Simulation summary

At the r2SCAN level, Ba$_3$Fe$_2$S$_6$ (space group I4/mmm) (remark: not the ground state) shows a heat of formation of -1.57 eV/atom.
According to PBEsol, SrGeP$_2$ (space group I$\bar{4}$2d) has a heat of formation of -0.57 eV/atom.